First-principles data

With DFT (LDA), we obtain for neutral aluminum on the ruthenium site (Al$_{Ru}$) (next to 8 Al, 1 Co and 5 Ru) in Al$_5$Cu$_2$CoRu$_2$ (No. 99) (periodic cell with 40 atoms) an average DOS within approximately ±0.4 eV of the Fermi level of 0.326 states/eV per atom, a net spin magnetic moment per cell of 0.004 Bohr magnetons and a maximum spin magnetic moment on a single atom of 0.003 Bohr magnetons. Calculations on a titanium dopant on an yttrium site (Ti$_{Y}$) (site 3 of 3) in Zn$_3$Y$_2$Mg (No. 164) (1 in every 12 substituted) with DFT (r2SCAN) yield an average DOS within approximately ±0.4 eV of the Fermi level of 0.486 states/eV per atom. Calculations on a zinc dopant on a copper site (Zn$_{Cu}$) in Cu$_2$GeS$_2$Se (No. 44) (1 in every 10 substituted) with vdW-DF2 yield an average DOS within approximately ±0.4 eV of the Fermi level of 0.126 states/eV per atom. Calculations on ZnSc$_6$Sb$_2$ (No. 189) with DFT (r2SCAN) yield an average DOS within approximately ±0.4 eV of the Fermi level of 1.139 states/eV per atom. Calculations on Mg7InCu2Ga2 (I222) (close pair) with r2SCAN+rVV10 yield an average DOS within approximately ±0.4 eV of the Fermi level of 0.346 states/eV per atom. Calculations on a phosphorus dopant on an arsenic site (P$_{As}$) (4-fold site) in PdCaAs$_2$ (No. 11) (1 in every 16 substituted) with hybrid DFT (HSE06) yield an average DOS within approximately ±0.4 eV of the Fermi level of 0.286 states/eV per atom. Calculations on an aluminum dopant on an iron site (Al$_{Fe}$) in oP10-iron tetraboride (1 in every 8 substituted) with DFT (LDA) yield an average DOS within approximately ±0.4 eV of the Fermi level of 0.351 states/eV per atom. Calculations on a zirconium dopant on a tantalum site (Zr$_{Ta}$) in Fe$_4$TaSc (No. 216) (1 in every 4 substituted) with hybrid DFT (HSE06) yield an average DOS within approximately ±0.4 eV of the Fermi level of 0.310 states/eV per atom, a spin polarization near the Fermi level of 44.00 %, a net spin magnetic moment per cell of 31.34 Bohr magnetons and a maximum spin magnetic moment on a single atom of 2.914 Bohr magnetons.